- N-decorated O vacancy near the interface of amorphous Al2O3 on amorphous InGa3Zn2O8, in the amorphous InGa3Zn2O8, 4.9 Å away from interface 1: HSE06 (remark: one site in one model; the glass itself may hold the carrier; includes a wider rearrangement of the stack; this method missed its lab check) (+2/+1) charge transition level above the a-InGa3Zn2O8 VBM 1.98 eV
- oxygen vacancy near the a-HfO2/a-InGa3Zn2O8 interface, interface 1, depth 1.0 Å into a-HfO2, 3 hafnium neighbors: r2SCAN (remark: one site in one model; one charge is only metastable; includes a wider rearrangement of the stack; a lower structure may be missing; the same calculation in HSE06 missed its lab check) (+2/+1) charge transition level above the a-InGa3Zn2O8 VBM 4.01 eV, (+2/0) charge transition level above the a-InGa3Zn2O8 VBM 3.55 eV